DFT results

Crystal & Symmetry & System & Method & Calculated smallest valence-to-conduction band gap at the same k-point [eV] \\
\hline
InGaPSb & R3m, no. 160 & (11-20) facet, 8.4 Å thin film & RPBE & 1.040 \\